DFT results

Within HSEsol, sodium hexafluorogallate [Fm-3m, cubic] is found to have a computed smallest direct gap of 7.791 eV.